With r2SCAN+U, we obtain for monoclinic Pu2TiF8 [C2/m, no. 12] an unsigned on-site spin magnetic moment (Pu, w/ SOC) of 4.32 μB and an unsigned on-site spin magnetic moment (Ti, w/ SOC) of 1.18 μB. Calculations on tetragonal CuBeAsO4 [I-4, no. 82] with r2SCAN shifted to the HSE06 gap yield a computed energy difference ΔE (absorption onset minus band gap) of 0.60 eV, a direct absorption onset at α = 10 μm⁻¹ of 4.39 eV, a direct absorption coefficient at 589 nm of 0.00 per μm and a limiting efficiency of a 0.5-micrometre-thick solar cell based on the direct absorption spectrum of 6.4 %. With r²SCAN, we obtain for CsBC2F8 [P21/m] a computed minimum direct band gap of 7.44 eV. With r²SCAN, we obtain for Ba8Pd2In3 [C2/m] a mean Bader effective charge Q_B of Ba of 0.98 e, a mean Bader effective charge Q_B of Pd of -1.71 e and a mean Bader effective charge Q_B of In of -1.46 e. Calculations on orthorhombic BaLaAuO3 [Cmcm, no. 63] with r²SCAN yield a Ba 5p orbital occupancy per atom of 5.8, a barium 5p band centre (filled states only, valence band top at zero) of -11.15 eV, a La 5d orbital occupancy per atom of 1.3, a lanthanum 5d band centre (filled states only, valence band top at zero) of -2.34 eV, a La 4f orbital occupancy per atom of 0.2 and a lanthanum 4f band centre (filled states only, valence band top at zero) of -1.17 eV. With r²SCAN, we obtain for orthorhombic Gd5Lu3O12 [I212121, no. 24] a mean Bader effective charge Q_B of Gd of 2.12 e, a mean Bader effective charge Q_B of Lu of 2.19 e and a mean Bader effective charge Q_B of O of -1.43 e. With r²SCAN, we obtain for Sr2IrGe2 [C2/m] an interband imaginary permittivity ε″ at 0.5 eV of 51, an interband imaginary permittivity ε″ at 0.75 eV of 25, an interband imaginary permittivity ε″ at 1 eV of 14, an interband imaginary permittivity ε″ at 1.25 eV of 13, an interband imaginary permittivity ε″ at 1.5 eV of 14 and an interband imaginary permittivity ε″ at 2 eV of 11. Calculations on tetragonal ScRu5Ga4 [P4/mmm, no. 123] with r²SCAN yield an interband imaginary permittivity ε″ at 0.5 eV of 63, an interband imaginary permittivity ε″ at 0.75 eV of 26, an interband imaginary permittivity ε″ at 1 eV of 16, an interband imaginary permittivity ε″ at 1.25 eV of 7.9, an interband imaginary permittivity ε″ at 1.5 eV of 6.0 and an interband imaginary permittivity ε″ at 2 eV of 7.2. Calculations on monoclinic La3NTe3 [C2/m, no. 12] with r2SCAN+rVV10 shifted to the HSE06 gap yield a computed energy difference ΔE (absorption onset minus band gap) of 0.33 eV, a direct absorption onset at α = 10 μm⁻¹ of 2.70 eV, a direct absorption coefficient at 589 nm of 1.5 per μm and a limiting efficiency of a 0.5-micrometre-thick solar cell based on the direct absorption spectrum of 17.0 %. With r2SCAN+SOC, we obtain for monoclinic Mg2VO3(PO4) [Cm, no. 8] an energy separation of the spin-split valence bands of 0.00 meV and a SOC-induced conduction-band spin splitting of 1 meV. With HSE, we obtain for Nb3Te4Se2 [P3m1] a computed energy gap of 0.0 eV. Calculations on Bi2FeO6 [P42/mnm] with r2SCAN+U yield a zz component of the Bi electric-field-gradient tensor in its principal axis system of 13.5 ×10²¹ V/m², an EFG asymmetry parameter η at the Bi site of 0.68, a magnitude of e²qQ/h at the Bi site of 138 MHz, a highest ν_NQR(Bi) of 22.1 MHz, a zz component of the Fe electric-field-gradient tensor in its principal axis system of -2.36 ×10²¹ V/m² and an EFG asymmetry parameter η at the Fe site of 0.90. Calculations on Y2GaAlGe [Pmmn] with r²SCAN yield an interband imaginary permittivity ε″ at 3 eV of 11 and an interband imaginary permittivity ε″ at 5 eV of 10. With r²SCAN, we obtain for tetragonal TaCu5Zn4 [P4/mmm, no. 123] a spectral width of the hyperbolic regime of 0.00 eV and an avg. Im ε_inter for λ from 800 to 2500 nm of 35. With r²SCAN, we obtain for tetragonal CuBO2 [I-42d, no. 122] a B/G ratio of 2.83, a longitudinal wave velocity of 7.77 km s⁻¹, a shear sound velocity of 3.81 km s⁻¹, an average speed of sound of 4.28 km s⁻¹, a Debye temperature θ_D of 636 K and a glass limit of κ_lat of 2.1 W/m·K. With HSE, we obtain for rhombohedral Ba4O3 [R-3m, no. 166] a computed energy gap of 0.0 eV. Calculations on tetragonal TiRh4Al5 [P4/mmm, no. 123] with r²SCAN yield a Ti 3d PDOS at E_F (states/eV/Ti atom) of 0.56, a Rh 4d PDOS at E_F (states/eV/Rh atom) of 0.27 and an Al 3p PDOS at E_F (states/eV/Al atom) of 0.12. With r2SCAN+SOC, we obtain for trigonal Rb3Ca2SnCl9 [P-3m1, no. 164] an energy separation of the spin-split valence bands of 0.00 meV, a k-linear spin-splitting coefficient of the valence band of 0.00 eV Å, a CB split-off energy of 0.37 eV, a SOC-induced conduction-band spin splitting of 0.00 meV and a CB spin-splitting coefficient α of 0.00 eV Å. With HSE, we obtain for monoclinic Sr2Sb3 [P21/c, no. 14] a computed energy gap of 0.5 eV. With r²SCAN, we obtain for Pd8Al2Te [C2/m] a CIE 1976 lightness of 79, a CIELAB a* of 0.00, a yellowness (b*) of 6 and a C* of 6. Calculations on TiPd5Al2 [I4/mmm] with r²SCAN yield a mean Bader atomic volume of titanium of 10.0 Å³, a mean Bader atomic volume of palladium of 18.7 Å³ and a mean Bader atomic volume of aluminum of 6.1 Å³. Calculations on orthorhombic BaPtSn4 [Cmcm, no. 63] with r²SCAN yield a nearest-neighbour Pt–Sn distance of 2.68 angstrom, a nearest-neighbour spacing d(Sn–Sn) of 3.09 angstrom and a nearest-neighbour Ba–Sn distance of 3.45 angstrom. With r2SCAN+U, we obtain for orthorhombic Sr3Fe2O5 [Immm, no. 71] a bulk elastic modulus of 108 GPa. Calculations on monoclinic TeSeI2 [Cm, no. 8] with r2SCAN+rVV10 yield an energy separation between the two highest valence bands of 0.65 eV. With r²SCAN, we obtain for RhPt6In [C2/m] an unsigned on-site spin magnetic moment (Rh, w/ SOC) of 0.63 μB, an unsigned on-site spin magnetic moment (Pt, w/ SOC) of 0.11 μB and a net spin moment with SOC of 1.21 μB per formula unit. With r2SCAN+U+rVV10 shifted to the HSE06 gap, we obtain for monoclinic FePtBr6 [C2/c, no. 15] a refractive index at 589 nm nearly normal to the ab plane of 2.81, a refractive index along the b axis at 589 nm of 2.86 and a refractive index at 589 nm for light polarized at 10° to a of 2.89. Calculations on gamma-zirconium monohydride with r²SCAN yield a modulus of elasticity in shear of 38.8 GPa, a Young's modulus of elasticity of 105 GPa, a Poisson ratio of 0.35, a theoretical density of 5.84 g/cm³, a bulk modulus of 119 GPa and an A_U of 4.2. Calculations on trigonal DyCrTeO6 [P-31c, no. 163] with r2SCAN+U yield a zz component of the Cr electric-field-gradient tensor in its principal axis system of 0.89 ×10²¹ V/m², an EFG asymmetry parameter η at the Cr site of 0.02, a magnitude of e²qQ/h at the Cr site of 3.22 MHz, a highest ν_NQR(Cr) of 1.61 MHz, a zz component of the Te electric-field-gradient tensor in its principal axis system of 3.06 ×10²¹ V/m² and an EFG asymmetry parameter η at the Te site of 0.04. With r²SCAN, we obtain for orthorhombic Sc3Al5 [Cmcm, no. 63] an electronic DOS at the Fermi energy of 0.51 per eV per atom. With r²SCAN, we obtain for monoclinic Ba2InSn3 [Cm, no. 8] a zz component of the In electric-field-gradient tensor in its principal axis system of 1.86 ×10²¹ V/m², an EFG asymmetry parameter η at the In site of 0.74, a magnitude of e²qQ/h at the In site of 34.7 MHz and a highest ν_NQR(In) of 5.52 MHz. With r²SCAN, we obtain for rhombohedral Ca3Y [R-3m, no. 166] a mean Bader effective charge Q_B of Ca of 0.47 e and a mean Bader effective charge Q_B of Y of -1.28 e. With r²SCAN, we obtain for monoclinic La3Ir2Al4 [C2/m, no. 12] a La 5d PDOS at E_F (states/eV/La atom) of 0.94, a La 4f PDOS at E_F (states/eV/La atom) of 0.077, an Ir 5d PDOS at E_F (states/eV/Ir atom) of 0.32 and an Al 3p PDOS at E_F (states/eV/Al atom) of 0.33.